DFT results

| formula | space group | system | method | remark | result |
|---|---|---|---|---|---|
| HZO (HfZrO4) | Pc | Si_Hf center, spin magnetic moments of 0 and 1 μB in charge states 0 and -1, respectively, metastable in charge state 0 | HISS | - | mass-weighted displacement ΔQ between the charge states (0/-1) 5.30 amu^½ Å; largest displacement of an atom between the charge states (0/-1) 0.68 Å |
| ferroelectric orthorhombic hafnia | - | C_O center, O site, CN = 4 (Hf), d_avg = 2.18 Å, M = 1 μB (q = +3), 0 μB (q = +2) | HSE06 | it has rearranged away from the named sites | mass-weighted displacement ΔQ between the charge states (+3/+2) 2.96 amu^½ Å; largest displacement of an atom between the charge states (+3/+2) 0.17 Å |
| rutile (titanium dioxide) | - | Re_Ti center, total spin moment of 0 μB in the +3 charge state and 1 μB in the +2 charge state | HSE06 | depends on the cell's size | mass-weighted displacement ΔQ between the charge states (+3/+2) 1.76 amu^½ Å; largest displacement of an atom between the charge states (+3/+2) 0.11 Å |
| zinc-blende GaAs | F-43m | Ga on As's site next to a vacancy of As, net spin 1 μB at charge 0 and 0 μB at charge -1, in a metastable form at charge -1 | HISS | - | mass-weighted displacement ΔQ between the charge states (0/-1) 3.72 amu^½ Å; largest displacement of an atom between the charge states (0/-1) 0.26 Å |
| zinc-blende gallium phosphide | - | Hf_Ga center, total spin moment of 0 μB in the +1 charge state and 1 μB in the 0 charge state | r²SCAN | - | mass-weighted displacement ΔQ between the charge states (+1/0) 1.12 amu^½ Å; largest displacement of an atom between the charge states (+1/0) 0.03 Å |
| β-gallium(III) oxide | C2/m | C_O-H_i, O site, CN = 3 (Ga), d_avg = 1.91 Å, M = 1 μB (q = 0), 0 μB (q = -1) | HSE06 | one charge is never the lowest (negative U) | mass-weighted displacement ΔQ between the charge states (0/-1) 2.25 amu^½ Å; largest displacement of an atom between the charge states (0/-1) 0.14 Å |
| α-aluminum oxide | - | Fe_i center, spin magnetic moments of 2 and 3 μB in charge states +2 and +1, respectively, metastable in charge state +2 | DD-r2SCAN | a lower electronic state was found | mass-weighted displacement ΔQ between the charge states (+2/+1) 1.25 amu^½ Å; largest displacement of an atom between the charge states (+2/+1) 0.13 Å |
| diamond cubic silicon | - | Pt_Si-Sb_Si, total spin moment of 0 μB in the +1 charge state and 1 μB in the 0 charge state | HSE06 | - | mass-weighted displacement ΔQ between the charge states (+1/0) 2.05 amu^½ Å; largest displacement of an atom between the charge states (+1/0) 0.12 Å |